Computed values

1. 4H-SiC, complex of a Si vacancy and P incorporated on the Si sublattice (V_{Si}–P_{Si}), 4H polytype, charge state 0, point group Cs: RPBE at r²SCAN's lattice (remark: the ground state's spin is unsure) average P–C bond length over 2 bonds to the defect P 1.795 Å